First-principles data

r²SCAN gives GeSi2N4 in No. 141 a unit-cell parameter a of 5.578 angstrom and a c-axis lattice parameter of 7.887 angstrom. r²SCAN predicts that the (11-20) facet of IrPtAu2 in No. 187 (4.1 Å thick film) (remark: doubtful) has an electronic DOS in a window of about ±0.2 eV centered on the Fermi energy of 1.084 states/eV per atom.